| compound | symmetry | case | functional | remark | log10 of the equilibrium concentration per lattice site at 400 °C (stoichiometric crystal) | log10 of the equilibrium concentration per lattice site at 400 °C (0.2 at.% excess Al) | log10 of the equilibrium concentration per lattice site at 400 °C (0.2 at.% excess Ti) |
|---|---|---|---|---|---|---|---|
| Al3Ti | I4/mmm | Ti on Al's site paired with interstitial Al, lowest such form found, D022 structure | r²SCAN + dilute-defect thermodynamics with r²SCAN vibrations | not checked against measurements; uses lower magnetic states in which it wasn't relaxed | -24.2 | -29.5 | -18.9 |